Computed values

According to Boltzmann equation in r²SCAN, AcAlO3 [Pm-3m] (temperature: 300) has a mean phonon thermal conductivity at room temperature calculated with the r2SCAN functional of 15.78 W/(m K).
At the DFT-r2SCAN level, PbCO3 [R3m] shows a D_calc of 6.74 g/cm^3, an energy relative to the most stable decomposition products of 15 meV atom⁻¹ and a cohesion energy of 5.27 eV/atom. In the lab, PbCO3 (Pnma) shows a cohesive energy of 2358.3 kJ/mol (standard enthalpy of atomisation at 298 K). In the lab, PbCO3 (cerussite, Pnma) shows a density of 6.582 g/cm³ (299 K, X-ray).
At the DFT-r2SCAN level, Li3Cu3N2 [R32] shows a D_calc of 3.69 g/cm^3 and a cohesion energy of 3.51 eV/atom.
According to DFT-HSE06, BiGaTeO6 [P-31c] has a volume per atom of 12.8 Å³ per atom.